r2SCAN gives Mg4Hf2Zr2Cu3AgIn4 in Cmm2 an energy of mixing ΔE_mix (reference states: Mg₄Hf₄Cu₃AgIn₄ and Mg₄Zr₄Cu₃AgIn₄, both in space group P4̄3m) of -2.061 meV per atom.